bare (0001)-oriented ruthenium surface, surface Ru atom (bonded to 9 Ru, and to Cl of the adsorbate; level with the adsorbate-free surface's top heavy atom; one of 9 alike) beside reacted GeCl4 (split into ClGe (on Ru) and 3 × Cl (on Ru)), coverage 0.99 per nm²
functional: PBEsol ΔSCF on r2SCAN+rVV10 geometries
remark: its lab check passed, but had no case like this; other products may be lower
core-level Ru 3d5/2 binding energy (from the Fermi level, calibrated to one measured line): 279.79 eV
core-level Ru 3d5/2 binding-energy shift (relative to the substrate's own line): -0.20 eV